DFT results

According to DFT-r2SCAN, the Ba-Sr-Ag compound Ba4SrAg in P21/m has a site-projected magnetic moment of Sr of 0.10 μB.